DFT results

trigonal TlCdCrBr6 (space group No. 149), lattice parameters set to TlCdCrCl6 values
functional: vdW-DF2
magnetization M: 0.33 μB/atom

Ti6ZnGa (space group Pm-3)
functional: PET-OMat-S (machine-learned potential)
K0: 113 GPa

tetragonal AgAu2InBi2 (space group No. 115), lattice parameters set to AgAu2InSb2 values
functional: TM
average DOS within approximately ±0.2 eV of the Fermi level: 0.351 states/eV per atom

trigonal InGaS2 (space group No. 156)
functional: HSE06+D3
calculated smallest direct gap: 2.074 eV
elastic tensor component C11: 84.04 GPa
elastic tensor component C12: 16.09 GPa
elastic tensor component C13: -11.51 GPa
elastic tensor component C33: 2.44 GPa
elastic tensor component C44: 5.74 GPa

tetragonal Ag6Si (space group No. 123)
functional: AM05
volume per atom: 17.3 Å³ per atom

orthorhombic LiCN (space group No. 59)
functional: HSE06
E_f: -0.22 eV atom⁻¹
experimental value: LiCN (Pnma): formation enthalpy -121 kJ/mol

triclinic C28H12F4N4O2S2 (space group No. 2)
functional: r²SCAN+D3(BJ)
lowest zone-center optical phonon frequency (negative if imaginary): 48.50 cm⁻¹

chalcopyrite ZnSiP2 (space group No. 122), -0.8% (110) biaxial strain
functional: optB86b-vdW
calculated smallest direct gap: 1.244 eV
experimental value: unstrained ZnSiP2 (I-42d): smallest direct gap 3.03 eV (80 K, thermoreflection)